Computed values

transition-state theory on r2SCAN+rVV10 gives the reaction Ru(tmm)(CO)3 → Ru(tmm)(CO)2* + CO* (Ru(tmm)(CO)3 = tricarbonyl(trimethylenemethane)ruthenium) at a full inhibitor layer of acetic acid (bound by AcOH → C2H3O2* + ½ H2; 7.6 per nm²), less one molecule per cell, on bare Ru(0001) (1.57 nm² cell, gas at 10 Pa) (remark: not checked against measurements; from a constrained structure, not a true saddle; the inhibitors move aside, over an unknown barrier; with estimated vibrations) a log10 of the prefactor of the reaction from the adsorbed state in s⁻¹ at 250 °C of 12.5 and a log10(k/s⁻¹) from the adsorbed state at 250 °C of -12.3.

transition-state theory on r2SCAN+rVV10 gives the reaction Ru(tmm)(CO)3 → Ru(tmm)(CO)2* + CO (Ru(tmm)(CO)3 = tricarbonyl(trimethylenemethane)ruthenium) at a full inhibitor layer of aniline (bound by aniline → C6H6N* + H*; 1.4 per nm²), less one molecule per cell, on dried non-crystalline SiO2 featuring exposed, strained Si sites and free OH groups at an areal density of 1.4 nm⁻² (1.45 nm² cell, gas at 10 Pa) (remark: not checked against measurements; an unconfirmed saddle; one patch of a glass that a learned potential made; the slab has a lower form; with estimated vibrations) a log10 of the prefactor of the reaction from the adsorbed state in s⁻¹ at 250 °C of 12.6 and a log10(k/s⁻¹) from the adsorbed state at 250 °C of -4.3.

transition-state theory on r2SCAN+rVV10 predicts that the reaction Ru(tmm)(CO)3 → Ru(tmm)(CO)2* + CO (Ru(tmm)(CO)3 = tricarbonyl(trimethylenemethane)ruthenium) at a full inhibitor layer of acetylacetone (enol) (bound by Hacac + NH2* → C5H7O2* + NH3; 3.4 per nm²) on non-crystalline Si3N4 with 4.3 surface NH2 and 4.3 surface NH per square nanometer (1.16 nm² cell, gas at 10 Pa) (remark: not checked against measurements; from a constrained structure, not a true saddle; its edge-sharing tetrahedra may be unusually reactive; one patch of a glass that a learned potential made; the slab has a lower form; with estimated vibrations) has a log10 of the prefactor of the reaction from the adsorbed state in s⁻¹ at 250 °C of 13.5 and a log10(k/s⁻¹) from the adsorbed state at 250 °C of -47.0.

transition-state theory on r2SCAN+rVV10 predicts that the reaction RuCp2 → C10H9Ru* + H* (by C-H scission, with the H going to the surface's N; RuCp2 = bis(cyclopentadienyl)ruthenium) at a full inhibitor layer of butylphosphonic acid (bound by BuPO3H2 → PC4H10O3* + ½ H2; 5.6 per nm²) on bare TiN(100) (1.78 nm² cell, gas at 10 Pa) (remark: not checked against measurements; a surface atom is drawn up, over an unknown barrier; from a constrained structure, not a true saddle; its electronic state is in doubt; with estimated vibrations) has a log10 of the prefactor of the reaction from the adsorbed state in s⁻¹ at 250 °C of 12.8 and a log10(k/s⁻¹) from the adsorbed state at 250 °C of -127.5.

transition-state theory on r2SCAN+rVV10 gives the reaction MoO2Cl2 → MoO2Cl2* (between the inhibitors) at a full inhibitor layer of butylamine (bound by BuNH2 → C4H10N* + ½ H2; 5.9 per nm²) on bare Mo(110) slab (1.54 nm² cell, gas at 10 Pa) (remark: not checked against measurements; from a constrained structure, not a true saddle; the adsorbed precursor is ionized, so this holds only at about one per cell; the inhibitors move aside, over an unknown barrier; the top may be a constrained point on the way into the layer; with estimated vibrations) a log10 of the prefactor of the reaction from the adsorbed state in s⁻¹ at 400 °C of 12.2 and a log10(k/s⁻¹) from the adsorbed state at 400 °C of -3.0.

transition-state theory on r2SCAN+rVV10 gives the reaction [C4H11O3Si]* + Mo(CO)6 → [C4H11O3Si]Mo(CO)5* + CO at a full inhibitor layer of butyltrihydroxysilane (bound by Si(nBu)(OH)3 → SiC4H11O3* + ½ H2; 5.4 per nm²), less one molecule per cell, on bare W(110) slab (1.48 nm² cell, gas at 10 Pa) (remark: not checked against measurements; from a constrained structure, not a true saddle; the reference layer relaxed to a lower form; the top may be a constrained point on the way into the layer; with estimated vibrations) a log10 of the prefactor of the reaction from the adsorbed state in s⁻¹ at 250 °C of 10.0 and a log10(k/s⁻¹) from the adsorbed state at 250 °C of -15.3.